DFT results

When an O atom (bonded to 1 In and 2 Ga; 3.18 Å from the defect) at an O vacancy (charge +2; the missing O was bonded to 1 In, 1 Ga and 1 Zn; nearest metals Zn at 2.0 Å, In at 2.3 Å, Ga at 2.5 Å, Zn at 3.1 Å and In at 3.3 Å) in a-InGaZnO4 (cooling rate 270 K/ps) is calculated with r2SCAN (remark: not checked against measurements; a learned potential made the glass; without the cell's charged background, about 0.2 eV higher per unit of positive charge; with the core hole its sign may differ), the ΔE_B(O 1s, initial state) with respect to the pristine-film O average is 0.83 eV and the change in the atom's initial-state O 1s binding energy on introducing the defect is 0.42 eV.